Within r2SCAN+SOC, neutral Bi_{In} (site 1 of 3) in Bi3In4 (R-3) (28-atom simulation cell, In-rich chemical potentials) (remark: doubtful: it includes the strain energy of another functional's geometry) is found to have a formation energy of 0.38 eV.

Cu4AgPtNi2 (Pmm2) was studied in HSE06, where its formation energy equals 0.06 eV per atom.

Within LDA+U, vanadium at the Te position in paratellurite (tellurium dioxide) (sublattice concentration 1/8) is found to have a calculated gap between filled and empty levels of 1.843 eV.

In_{Mg} (site 2 of 3) in Ag2Mg6Ba (P4/mmm) (x_In = 2.08%) was studied in r2SCAN (remark: doubtful: the k-mesh, or the interpolation on it, may be too coarse), where its lattice constant a equals 4.653 Å and its lattice constant c equals 10.34 Å.

AlCo5Ni6 (Immm) was studied in r2SCAN (remark: doubtful: it includes the strain energy of another functional's geometry), where its formation energy equals -0.11 eV per atom.

Within MACE-MPA-0 (machine-learned potential), NbHf3CN2 (Imm2) is found to have a shear modulus (Hill average) of 127.4 GPa, a Young's modulus (Hill average) of 324.1 GPa, a Poisson's ratio (Hill average) of 0.272, a longitudinal speed of sound in a polycrystal of 5.812 km/s, a transverse speed of sound in a polycrystal of 3.253 km/s and an elastic Debye temperature of 456.5 K.

Within v2-sregTM, Pt2YBaP2(11-20) surface (P-3m1) (8.2 Å slab) (remark: doubtful) is found to have a density of states within about 0.2 eV of the Fermi level of 0.700 states/eV per atom.

Neutral v_{La} in InZn3Pd4La2 (P-4m2) (vs. pure elements, 30 atoms/cell) was studied in vdW-DF (remark: doubtful: it includes the strain energy of another functional's geometry), where its formation energy equals 3.16 eV.

Within HSE06, neutral Pd_{Hf} (6-fold site) in In2ZnPdPt2Hf3 (Cm) (vs. pure elements, 27 atoms/cell) (remark: doubtful: it includes the strain energy of another functional's geometry) is found to have a formation energy of 1.62 eV.

RhNaRb2Cl6(11-20) surface (P-3m1) (10.4 Å slab) was studied in HSEsol, where its electron affinity equals 3.86 eV.

Zn3Pd2Ti(110) surface (P4mm) (6.7 Å slab) was studied in HSE06, where its density of states within about 0.2 eV of the Fermi level equals 0.330 states/eV per atom and its largest spin moment on one atom equals 1.249 μB.

Within HSE06, neutral v_{S} (site 1 of 5) in ReMo3S5Se3 (Cm) (simulation box of 24 atoms) (remark: doubtful: the cells may differ in a second way, such as a distortion that only some of them made, so their differences needn't come from the stated change) is found to have a density of states within about 0.4 eV of the Fermi level of 0.236 states/eV per atom.